Simulation summary

PBEsol run on FeW3 (space group Fm-3m) finished: lowest optical phonon at the zone centre (negative if imaginary) = 155.0 cm⁻¹
r2SCAN run on ordered AlP0.4As0.6 (space group R3m) finished: theoretical smallest direct gap = 2.625 eV
r2SCAN run on K2PtC2 (space group P-3m1), (11-20) surface, 7.6 Å film finished: electron affinity = 2.18 eV
PBE run on NaLaZr2O6 (space group Cmmm) finished: density = 5.277 g/cm³, mean distance to the nearest neighbour = 2.192 Å, lattice constant a = 8.114 Å, lattice constant b = 8.201 Å, lattice constant c = 4.165 Å, mean distance from Zr to its 6 nearest neighbours = 2.094 Å
vdW-DF-C09 run on TaSnSe4 (space group P2/m), two-dimensional crystal, thickness of 2 layers finished: density of states within about 0.2 eV of the Fermi level = 0.416 states/eV per atom
PBEsol run on (11-20)-oriented GaAl2P3 surface (space group P3m1), slab thickness = 5.8 Å finished: mean distance to the nearest neighbour = 2.339 Å, distance between the film's outermost nuclei = 4.264 Å, shortest distance between two atoms = 2.317 Å
rev-vdW-DF2 run on CdMg2ZnTe4 (space group Pm) finished: hole mass (harmonic mean over directions) = 0.358 m_e
r2SCAN run on TaC (space group F-43m), (110) surface, 8.5 Å film finished: density of states within about 0.2 eV of the Fermi level = 0.247 states/eV per atom
r2SCAN run on PbCdTe2, neutral lead vacancy in a sheet, 36-site supercell, all Δμ = 0 relative to the elemental phases (remark: doubtful: it includes the strain energy of another functional's geometry) finished: defect formation energy = 0.56 eV
LDA run on PbTiCl6 (space group R3) finished: theoretical band gap = 1.92 eV
LDA run on MgZnGe2O6 (space group C2/c) (remark: doubtful) finished: hole mass (harmonic mean over directions) = 2.286 m_e
MACE-MPA-0 (machine-learned potential) run on ReMoWO9 (space group P3m1) finished: volume = 14.1 Å³ per atom